{"compound": "orthorhombic Na2CoO3", "space_group": "Cmc2_1", "method": "r2SCAN+U", "bulk modulus [GPa]": 56}
{"compound": "monoclinic ZrTiVMn2Ni", "space_group": "Cm", "method": "r2SCAN", "density [g/cm³]": 6.62, "energy above competing phases [meV/atom]": 63, "cohesive energy [eV/atom]": 4.57, "states at Fermi level [per eV per atom]": 0.87}
{"compound": "tetragonal Li4Mn8Fe3GaO16", "space_group": "P-4m2", "system": "transition: Curie", "method": "HSE06 fit to orders", "Curie-Weiss temperature by the fit to orders in HSE06 [K]": -1219}
{"compound": "orthorhombic Cr2MnC", "space_group": "Pnma", "system": "double counting: fixed, bands: pbesol, kelvin: 600", "method": "PBEsol+DMFT at 600 K with a fixed double counting", "magnetic ions' share of the states at the poorer edge of the gap by DMFT, taken as 0 if there is no gap or a wide band sets it [%]": 0.00}